Formula, System, Functional, Remark, Result
the gas-phase reaction Hf(N(CH3)2)4 + Si(NH2)4 → Hf(N(CH3)2)3(NH2) + Si(NH2)3(N(CH3)2), second reactant: a molecular model of an amino group; surface modeled: silicon nitride, ωB97X-D3(BJ), -, r(Hf–N) of the reacting bond in the first reactant 2.05 Å; Mayer's bond order for the reacting hafnium-nitrogen bond in the first-listed reactant 1.04; Hirshfeld stockholder charge of the first reactant's hafnium atom 0.70 e; reacting Si-N bond distance in reactant 2 1.72 Å; MBO of the reacting Si–N bond in reactant 2 1.18; charge on the silicon centre in the second reactant by Hirshfeld partitioning 0.46 e
an In vacancy near the interface of Al2O3 on In-terminated InP(001), "0.2 Å into the InP from interface 1, the upper cation-terminated (001) face of InP against Al2O3, at a site bonded to 3 O + 2 P", HISS, one site in one model; includes a wider rearrangement of the stack; not converged with the cell's size; a charge may be bound only by the small cell; the same calculation in HSE06 missed its lab check, effective correlation energy U_eff at charge state -1 -1.69 eV; effective correlation energy U_eff at charge state -2 1.60 eV
amorphous oxide of In and Ga in the atomic ratio 1:2, "O atom (bonded to 1 In and 2 Ga; 3.83 Å from the defect) at an O vacancy (charge 0; the missing O was bonded to 1 In and 2 Ga; nearest metals Ga at 1.6 Å, In at 1.7 Å, Ga at 1.9 Å, Ga at 3.0 Å and Ga at 3.4 Å)", DFT-r2SCAN, such values missed their lab check; a learned potential made the glass, ¹⁷O C_Q 5.23 MHz; electric field gradient asymmetry parameter 0.83
monolayer PtS2 on a polar monolayer of CuGaP2Se6, "√3×√3 on 1×1 cells, rotated by 30°, the polar layer strained to fit, the polar layer's dipole away from PtS2, which lies on its side without the Cu", optB86b-vdW, "not checked against measurements; the polarity is only the starting one, as the polar layer doesn't keep both; sensitive to the choice of valence shells", interlayer binding energy 23.89 meV Å⁻²; interlayer distance between facing atomic planes 2.960 Å